DFT results

monoclinic ZrO2 (P21/c), Cd on Zr's site, charge -1, spin 1/2, about C1 symmetry, nucleus: Zr with 7 O at 1.99 to 2.32 Å, 4.71 Å from the atom with the most spin; DD-PBE0 on HSE06 geometries (remark: this charge is never the stable one; the isotropic part lacks core polarization); Zr-91 spin-dipolar hyperfine constant A_dip (A∥ = A_iso + 2A_dip): -1.15 MHz